Computed values

Ba3Ag4Al2 (C2/m); DFT (r2SCAN); L*: 78; CIELAB a*: 0.00; colour coordinate b*: 6; C*_ab: 6
SrMg₂Cu (Cmcm, orthorhombic); DFT (r2SCAN); L*: 84; CIELAB a*: -5; colour coordinate b*: -8; C*_ab: 9
LaMgAl (P6₃mc, hexagonal); DFT (r2SCAN); L*: 81; CIELAB a*: -7; colour coordinate b*: 0.00; C*_ab: 7
Mg₃Hf₂ (R3̄m, rhombohedral); DFT (r2SCAN); L*: 89; CIELAB a*: -5; colour coordinate b*: 5; C*_ab: 7
Zr3Ir4 (R-3); DFT (r2SCAN); L*: 77; CIELAB a*: 1; colour coordinate b*: 3; C*_ab: 4
Tl₃(SeO₄)₂ (R3̄m, rhombohedral); r²SCAN+rVV10; L*: 42; CIELAB a*: 0.00; colour coordinate b*: -2; C*_ab: 2
Sc3Ir2CuAl3 (P-62m); DFT (r2SCAN); L*: 79; CIELAB a*: 5; colour coordinate b*: -1; C*_ab: 6
Ca₂LaBiN (P4/mmm, tetragonal); r²SCAN+rVV10; L*: 56; CIELAB a*: -2; colour coordinate b*: -12; C*_ab: 12
Mg₁₄ZnBi (Amm2, orthorhombic); DFT (r2SCAN); L*: 94; CIELAB a*: 0.00; colour coordinate b*: -1; C*_ab: 1
SrCu₂Si₂ (I4/mmm, tetragonal); DFT (r2SCAN); L*: 68; CIELAB a*: 2; colour coordinate b*: 0.00; C*_ab: 2
YNi₅Zn₇ (Imm2, orthorhombic); DFT (r2SCAN); L*: 81; CIELAB a*: 2; colour coordinate b*: 3; C*_ab: 3
ZrNi2Si2 (I4/mmm); DFT (r2SCAN); L*: 72; CIELAB a*: 3; colour coordinate b*: 2; C*_ab: 4
RhCuAg (P4/nmm); DFT (r2SCAN); L*: 87; CIELAB a*: 2; colour coordinate b*: 3; C*_ab: 3
ScHf₂Co (Pnma, orthorhombic); DFT (r2SCAN); L*: 79; CIELAB a*: -1; colour coordinate b*: 2; C*_ab: 3
Na₂MnOsO₆ (I4/m, tetragonal); r²SCAN+U; L*: 64; CIELAB a*: -2; colour coordinate b*: -5; C*_ab: 6
Ti₅WIr₄ (P4/mmm, tetragonal); DFT (r2SCAN); L*: 77; CIELAB a*: 0.00; colour coordinate b*: 2; C*_ab: 2